Simulation summary

1. HgInF4 (P-1): HSE06, on the structure from r²SCAN ion-clamped dielectric constant from the HSE06 hybrid functional 2.58
2. Na3Hg6Sn4F23 (P1): DFT (r2SCAN) magnetization M 0.00 μ_B/atom
3. Pb₂CdF₆ (Immm): DFT (r2SCAN) calculated density 7.49 g/cm3, energy relative to the most stable decomposition products 13 meV/atom, cohesive energy E_c 3.85 eV atom⁻¹
4. LaNbO4 (I41/a): DFT (r2SCAN) dω/dP of the highest-frequency Γ-point mode 2.13 cm⁻¹ per GPa, Grüneisen parameter γ of the highest Γ-point mode 0.31, Raman pressure coefficient ∂ω/∂p (highest-frequency Raman line) 2.13 cm⁻¹ per GPa, min. mode Gruneisen parameter at Γ (wavenumbers over 50 cm⁻¹) -2.18, bulk modulus under hydrostatic pressure 117 GPa
5. L-SbOF (Pnma): hybrid DFT (HSE06) computed E_g^dir 4.56 eV
6. ordered SnSe₀.₅S₁.₅ (R3̄m): DFT (r2SCAN) volume per atom 25.6 Å³ per atom
7. CsKPdI₆ (F4̄3m): DFT (r2SCAN) formation enthalpy -0.74 eV atom⁻¹
8. Bi₂Ta₃S₆ (P6₃/mcm): optB86b-vdW volume per atom 22.5 Å³ per atom